DFT results

bixbyite In<sub>2</sub>O<sub>3</sub>, N<sub>i</sub> center, charge +2, spin 1/2, about C1 symmetry, nucleus: In with 6 O at 2.09 to 2.27 Å, 2.6 Å from the atom with the most spin
functional: r²SCAN on HSE06 geometries
NQCC of ¹¹⁵In: 278 MHz
local spin population from Voronoi analysis: 0.004 electrons